First-principles data

Y2C3 [I-43d], -1% uniaxial strain along [110] by PET-OMat-S (machine-learned potential) => energy relative to the unstrained cell -0.975 meV/atom, uniaxial stress, positive in tension -1.274 GPa
CB4Cl6O [R3m], +1.5% shear strain between [0001] and [11-20] by r2SCAN+D3(BJ) => energy relative to the unstrained cell 0.058 meV/atom, shear stress 0.056 GPa
SrTa4O11 [P6_322], +2% uniaxial strain along [1-100], other dimensions held by MACE-MPA-0 (machine-learned potential) => energy relative to the unstrained cell 3.398 meV/atom, uniaxial stress, positive in tension 3.938 GPa
ZnNbF6 [Fm-3m], -1.5% biaxial strain in the (001) plane by vdW-DF-C09 => energy relative to the unstrained cell 6.165 meV/atom, mean in-plane stress, positive in tension -4.274 GPa
Hg2Zn2S3Te [R3m], +0.5% biaxial strain in the (11-20) plane by Stillinger-Weber (force field) => energy relative to the unstrained cell 0.412 meV/atom, mean in-plane stress, positive in tension 0.551 GPa
Sn9Ge3Si8 [C2], +2% uniaxial strain along [001] by r²SCAN => energy relative to the unstrained cell 2.637 meV/atom, uniaxial stress, positive in tension 1.623 GPa
wadsleyite (Mg2SiO4) [Imma], +3.6% biaxial strain in the (001) plane, other dimensions held by PET-OMAD-S (machine-learned potential) => energy relative to the unstrained cell 28.69 meV/atom, mean in-plane stress, positive in tension 11.95 GPa
scheelite SrWO4 [I4_1/a], -1.5% uniaxial strain along [110] by optB88-vdW => energy relative to the unstrained cell 1.166 meV/atom, uniaxial stress, positive in tension -1.680 GPa
HfZrSe10 [Amm2], -3.6% biaxial strain in the (001) plane, other dimensions held by r2SCAN+D3(BJ) => energy relative to the unstrained cell 29.71 meV/atom, mean in-plane stress, positive in tension -5.473 GPa
LaPdSi2 [Cmcm], +2.25% biaxial strain in the (001) plane, other dimensions held by CHGNet 0.3.0 (machine-learned potential) => energy relative to the unstrained cell 13.74 meV/atom, mean in-plane stress, positive in tension 4.653 GPa
Be2HgZn2Se5 [R3m], -1.5% uniaxial strain along [11-20] by PET-OMat-S (machine-learned potential) => energy relative to the unstrained cell 1.118 meV/atom, uniaxial stress, positive in tension -1.073 GPa
YP5 [P2_1/m], +3% uniaxial strain along [100], other dimensions held by GGA-PBEsol => energy relative to the unstrained cell 5.683 meV/atom, uniaxial stress, positive in tension 3.107 GPa